{"compound": "Ca₃TbAlTi₃O₁₂", "space_group": "Pc", "method": "HSE06 hybrid DFT", "formation energy [eV/atom]": -3.3}
{"compound": "AlGeBi", "space_group": "Pmm2", "method": "r²SCAN+rVV10", "formation energy [eV/atom]": 0.1}
{"compound": "tP4-B₂CO", "method": "r2SCAN meta-GGA", "formation energy [eV/atom]": -0.9}
{"compound": "Bi₂Se₃ (bismuth triselenide)", "space_group": "Fd3̄m", "method": "r²SCAN+rVV10", "formation energy [eV/atom]": -0.1, "measured": "Bi2Se3 (R-3m): formation enthalpy = -139.95 kJ/mol, or -0.2901 eV/atom"}